germanium interstitial in amorphous Ta2O5, q = +2, E_F = E_g/2 above the VBM, average of the lowest-energy sites of all cells
functional: HSE06 on r²SCAN geometries
remark: not checked against measurements; a learned potential made the glass
solution energy with a gas-phase Ge atom as reference: -4.78 eV

Al in Fm-3m, cubic, P interstitial defect, preferred site, P with 6 neighboring Al, host Al displaced from regular lattice positions, P referenced to gas-phase P2
functional: r2SCAN meta-GGA
remark: not checked against measurements
dissolution energy neglecting zero-point vibrations: 1.68 eV
E_sol (with ZPE): 1.71 eV

RhSi in Pnma, orthorhombic, iodine trapped by the silicon vacancy, I neighboring 6 Rh and 4 Si, vacancy creation included, reference states: I2(g) for added I, elemental silicon for removed Si
functional: RPBE on rescaled r²SCAN geometries
remark: not checked against measurements
dissolution energy neglecting zero-point vibrations: 3.91 eV
zero-point-corrected dissolution energy (zero-point term from r²SCAN): 3.94 eV

nickel interstitial in amorphous In2O3, q = +3, E_F = E_g/2 above the VBM, average of the lowest-energy sites of all cells
functional: r2SCAN meta-GGA
remark: not checked against measurements; a learned potential made the glass
solution energy relative to bulk Ni: -1.96 eV
solution energy with a gas-phase Ni atom as reference: -6.56 eV